Task: estimate the DD-RSH-CAM result for interstitial Pt in rutile MgF2 (space group P42/mnm).
Answer: d$_{min}$(Pt–F), q = +4 1.87 Å, d$_{min}$(Pt–F), q = +3 1.92 Å, d$_{min}$(Pt–F), q = +2 1.93 Å, d$_{min}$(Pt–F), q = +1 2.00 Å, d$_{min}$(Pt–F), q = 0 1.96 Å and d$_{min}$(Pt–Mg), q = -2 2.42 Å